formula & space group & functional & result \\
\hline
CaLa2TiO6 & P21/c & PBE0 & calculated bandgap 5.75 eV \\
Co$_{10}$CrGe$_5$Mn$_4$ & R$\bar{3}$m & DFT (PBE) & a 4.054 Å; length of lattice vector c 49.64 Å \\